Simulation summary

We ran TASK on InTeI (P21/c) and found that its computed TASK band gap indirectness (E_dir − Eg) is 0.00 eV.
When Sr(PF6)2 (P-4m2) is calculated with TASK, the computed TASK band gap indirectness (E_dir − Eg) is 0.02 eV.
When MgBeC (P4/nmm) is calculated with TASK, the computed TASK band gap indirectness (E_dir − Eg) is 0.28 eV.
When Li2BeCl4 (Fd-3m) is calculated with TASK, the computed TASK band gap indirectness (E_dir − Eg) is 0.00 eV.